First-principles data

Cu2InMg in P63/mmc, No. 194, neutral antisite Mg on the In sublattice (Mg_In), supercell of 32 atoms | r2SCAN | mean outward shift of the defect site's first shell of neighbours: -0.020 Å | largest shift of a host atom: 0.025 Å
AsP3 in R3m, No. 160 | LDA | density of states within about 0.4 eV of the Fermi level: 0.202 states/eV per atom